Co4AgSe8 in F-43m was studied in GGA-PBEsol, where its formation energy per atom equals -0.29 eV atom⁻¹.
Within PBEsol+DMFT, the P_S defect (site 1 of 5) in ordered WVS2.5Se1.5 in P3m1 (6.67% P-doped) is found to have a maximum long-time d-shell magnetic moment in the paramagnetic phase of 0.542 μB and a maximum instantaneous local moment of a d shell of 1.846 μB.
ordered Hf0.25Zr0.125Ti0.625N in R3m was studied in r²SCAN, where its D(E) averaged from about 0.4 eV below to about 0.4 eV above EF equals 0.382 states/eV per atom.
The Se_Te defect (site 1 of 5) in ordered GeS0.375Te0.625 in Pm (1/10 substitution) was studied in GGA-PBEsol, where its cell parameter a equals 4.162 angstrom, its lattice parameter b equals 4.014 angstrom, its lattice parameter c equals 22.69 angstrom, its mean distance between the dopant and its 6 nearest neighbours equals 2.880 angstrom and its relative change in mean atomic volume equals -1.213 %.
Within HSE, the neutral V_Ti defect (next to 8 Al and 4 Ti) in Ti5TaAl6 in Cmmm (supercell size: 36 atoms) is found to have a D(E) averaged from about 0.4 eV below to about 0.4 eV above EF of 0.529 states/eV per atom.
Within r²SCAN+SOC, the neutral V_Ga defect in In3Ga2AlAs6 in Pmm2 (24-atom supercell, elemental reference states) (remark: doubtful: it includes the strain energy of another functional's geometry) is found to have a formation energy E_f of 3.69 eV.
The (010) surface of YCuSTe in P21/c (11.0 Å film) was studied in HSE, where its surface energy γ equals 0.78 J m⁻².
Within r²SCAN, La8As3PSe4 in R-3m is found to have a D(E) averaged from about 0.4 eV below to about 0.4 eV above EF of 0.422 states/eV per atom.
The (11-20) face of YCuSi in P-6m2 (12.2 Å thick film) was studied in r²SCAN+SOC, where its D(E) averaged from about 0.2 eV below to about 0.2 eV above EF equals 0.533 states/eV per atom.
The (110) face of CrRu2Zn in P4/mmm (4.1 Å thick film) was studied in HSE, where its calculated band-gap energy equals 0.00 eV.
Within HSE, Ag2HgGeS3Te in Cm is found to have a mean atomic volume of 25.3 Å³ per atom.
Within GAM, the (001) face of CsZnBr3 in C2/m (17.4 Å thick film) is found to have a CBM depth below vacuum of 2.45 eV.
Within r²SCAN, the Ta_Zr defect in Ba2ZrPdO6 in Fm-3m (1/4 substitution) is found to have a cell parameter a of 8.190 angstrom, a mean distance between the dopant and its 6 nearest neighbours of 1.987 angstrom and a relative change in mean atomic volume of -0.031 %.
Hf4Fe2PdPtSb4 in I-4 was studied in PET-OMat-S (machine-learned potential), where its bulk modulus K equals 136 GPa.
The Ce_Ti defect in antiferrodistortive SrTiO3 (1/8 substitution) was studied in GGA-PBEsol, where its ΔE_sub equals 1.63 eV.
Within PET-OMat-S+D3(BJ) (machine-learned potential), ordered Hf0.5Zr0.5PdGe in Pmn2_1 is found to have a polycrystalline shear wave velocity of 2.738 km/s and a θD from the mean sound velocity of 356.2 K.
ordered Mg0.5Zn0.5Zr2 in P4/mmm was studied in SevenNet-l3i5 (machine-learned potential), where its GH equals 24.07 GPa, its modulus of elasticity (Hill average) equals 65.39 GPa, its elastic stiffness constant C11 equals 97.59 GPa, its elastic stiffness constant C12 equals 63.90 GPa, its elastic stiffness constant C13 equals 70.11 GPa and its elastic stiffness constant C33 equals 89.38 GPa.
La6CO5 in C2/m was studied in r²SCAN+D3(BJ)-ATM, where its formation energy per atom equals -2.69 eV atom⁻¹.
Within r²SCAN, the (11-20) face of PdAg5Sn2 in P3m1 (7.7 Å thick film) (remark: doubtful) is found to have a D(E) averaged from about 0.2 eV below to about 0.2 eV above EF of 0.349 states/eV per atom.
Within r²SCAN, the Pd_Au defect in FeAuSb4 in P2_1/c (1/4 substitution) is found to have a D(E) averaged from about 0.4 eV below to about 0.4 eV above EF of 0.496 states/eV per atom.
Ni2PdCd4 in I4/mmm was studied in PET-OMat-S (machine-learned potential), where its θD from the mean sound velocity equals 228.1 K.
ordered In0.25Ga0.75As0.25Sb0.75 in R3m was studied in PET-OMat-S (machine-learned potential), where its wavenumber of the lowest-lying optical phonon at the Brillouin zone centre (negative if imaginary) equals 30.85 cm⁻¹.
Within HSE, the (010) surface of PbCd3Se2Te2 in Amm2 (10.1 Å film) is found to have an IP of 5.56 eV.
Within r²SCAN, the (001) face of GdRu2B2 in Fddd (7.3 Å thick film) is found to have a calculated band-gap energy of 0.00 eV.